Calculated properties

[DFT-r2SCAN] amorphous Ta2O5, B on Ta's site, mean over sites (remark: the same calculation in HSE06 failed its lab check; a learned potential made the glass): (0/1-) acceptor level above the valence band = 1.45 eV, (1-/2-) double acceptor level above the valence band = 0.40 eV, (0/2-) transition level above the valence band = 0.93 eV
[DFT-r2SCAN] a-Y0.4O0.6, hafnium replacing yttrium, averaged over sites (remark: the same calculation in HSE06 failed its lab check; a learned potential made the glass): (1+/0) donor level above the valence band = 3.78 eV, (0/1-) acceptor level above the valence band = 3.90 eV, (1+/1-) transition level above the valence band = 3.84 eV
[DFT-HSE06] a-Zr0.1667Si0.1667O0.6667, oxygen vacancy, averaged over sites (remark: this method failed its lab check; a learned potential made the glass; the carrier often lies away from the defect): (0/2-) transition level above the valence band = 5.11 eV, (0/2-) transition level below the conduction band = 0.46 eV
[DFT-r2SCAN] a-N0.5714Si0.4286, lanthanum replacing silicon, averaged over sites (remark: the same calculation in HSE06 failed its lab check in oxides; a learned potential made the glass): (0/1-) acceptor level above the valence band = 0.32 eV
[DFT-r2SCAN] a-Al0.2857Mg0.1429O0.5714, electrons trapped by the film itself, averaged over sites (remark: the same calculation in HSE06 failed its lab check; a learned potential made the glass): (0/1-) acceptor level above the valence band = 4.52 eV, (1-/2-) double acceptor level above the valence band = 4.28 eV, (0/2-) transition level above the valence band = 4.40 eV
[DFT-r2SCAN] amorphous Nb2O5, F on O's site, mean over sites (remark: the same calculation in HSE06 failed its lab check; a learned potential made the glass): (1+/0) donor level above the valence band = 3.10 eV, (0/1-) acceptor level above the valence band = 3.15 eV, (1+/1-) transition level above the valence band = 3.14 eV
[DFT-HSE06] a-Si0.4N0.4O0.2, fluorine interstitial, averaged over sites (remark: this method failed its lab check in oxides; a learned potential made the glass; the carrier often lies away from the defect): (0/1-) acceptor level above the valence band = 0.98 eV, (0/1-) acceptor level below the conduction band = 3.70 eV
[DFT-HSE06] a-La0.4O0.6, lanthanum vacancy, averaged over sites (remark: this method failed its lab check; a learned potential made the glass): (1-/2-) double acceptor level above the valence band = 2.31 eV, (1-/2-) double acceptor level below the conduction band = 2.50 eV, (2-/3-) triple acceptor level above the valence band = 1.00 eV, (2-/3-) triple acceptor level below the conduction band = 3.80 eV, (1-/3-) transition level above the valence band = 1.66 eV, (1-/3-) transition level below the conduction band = 3.15 eV
[DFT-HSE06] a-Ga0.4O0.6, molybdenum replacing gallium, averaged over sites (remark: this method failed its lab check; a learned potential made the glass; often metastable): (0/1-) acceptor level above the valence band = 4.76 eV, (0/1-) acceptor level below the conduction band = -1.01 eV
[DFT-r2SCAN] a-Ti0.3333O0.6667, titanium vacancy, averaged over sites (remark: the same calculation in HSE06 failed its lab check; a learned potential made the glass): (2-/3-) triple acceptor level above the valence band = 1.77 eV, (3-/4-) transition level above the valence band = 0.76 eV, (2-/4-) transition level above the valence band = 1.26 eV
[DFT-r2SCAN] a-Al0.5N0.5, boron interstitial, averaged over sites (remark: the same calculation in HSE06 failed its lab check in oxides; a learned potential made the glass): (3+/2+) triple donor level above the valence band = 1.42 eV, (2+/1+) double donor level above the valence band = 1.16 eV, (3+/1+) transition level above the valence band = 1.29 eV
[DFT-HSE06] amorphous ZrO2, Pd on Zr's site, mean over sites (remark: this method failed its lab check; a learned potential made the glass): (2-/3-) triple acceptor level above the valence band = 3.76 eV, (2-/3-) triple acceptor level below the conduction band = 1.45 eV, (3-/4-) transition level above the valence band = 3.77 eV, (3-/4-) transition level below the conduction band = 1.44 eV, (1+/1-) transition level above the valence band = 1.49 eV, (1+/1-) transition level below the conduction band = 3.72 eV
[DFT-HSE06] a-Al0.25Si0.125O0.625, carbon replacing oxygen, averaged over sites (remark: this method failed its lab check; a learned potential made the glass; HSE06 spreads holes too much in silica): (1-/2-) double acceptor level above the valence band = 3.98 eV, (1-/2-) double acceptor level below the conduction band = 1.76 eV, (2+/0) transition level above the valence band = 2.69 eV, (2+/0) transition level below the conduction band = 3.04 eV, (1+/1-) transition level above the valence band = 2.93 eV, (1+/1-) transition level below the conduction band = 2.81 eV
[DFT-r2SCAN] a-Al0.4286N0.1429O0.4286, lanthanum replacing aluminum, averaged over sites (remark: the same calculation in HSE06 failed its lab check in oxides; a learned potential made the glass): (1+/0) donor level above the valence band = 0.29 eV, (0/1-) acceptor level above the valence band = 3.84 eV
[DFT-r2SCAN] a-Na0.2222Si0.2222O0.5556, vanadium replacing silicon, averaged over sites (remark: the same calculation in HSE06 failed its lab check; a learned potential made the glass): (1+/0) donor level above the valence band = 1.15 eV, (0/1-) acceptor level above the valence band = 3.05 eV, (1-/2-) double acceptor level above the valence band = 4.34 eV
[DFT-HSE06] amorphous SrTiO3, Ba on Sr's site, mean over sites (remark: this method failed its lab check; a learned potential made the glass): (1+/0) donor level above the valence band = 0.75 eV, (1+/0) donor level below the conduction band = 4.06 eV